DFT results

[r2SCAN+rVV10] La₂In₃Bi₃ [Pmmm]: total magnetic moment per atom = 0.0 μ_B/atom
[r2SCAN meta-GGA] Ho₂Pt [Pnma] (remark: 4f moments left out): total magnetic moment per atom = 0.0 μ_B/atom
[r2SCAN meta-GGA] LiCuMg10Zn16Te27 [R3m]: total magnetic moment per atom = 0.0 μ_B/atom
[HSE06 hybrid DFT] Ge2SiS6 [Ibam]: total magnetic moment per atom = 0.0 μ_B/atom
[r2SCAN meta-GGA] Ti₃Au₄N₂ [P3̄m1]: total magnetic moment per atom = 0.0 μ_B/atom
[r2SCAN meta-GGA] SrPbAlTaO₆ [F4̄3m]: total magnetic moment per atom = 0.0 μ_B/atom
[r2SCAN+U] Li16Ni4MoO4(PO4)7 [P1] (remark: the magnetic order is undecided): total magnetic moment per atom = 0.0 μ_B/atom
[r2SCAN meta-GGA] CsTa₂₈Nb₁₆Bi₈ [P4/mmm]: total magnetic moment per atom = 0.0 μ_B/atom
[r2SCAN meta-GGA] PbBiVO₅ [C2/m]: total magnetic moment per atom = 0.0 μ_B/atom
[r2SCAN meta-GGA] TiTa₃Si₂ [F222]: total magnetic moment per atom = 0.0 μ_B/atom
[r2SCAN+rVV10] Na2TeO2F4 [P42/mnm]: total magnetic moment per atom = 0.0 μ_B/atom
[r2SCAN meta-GGA] SnNb₂O₆ [R3]: total magnetic moment per atom = 0.0 μ_B/atom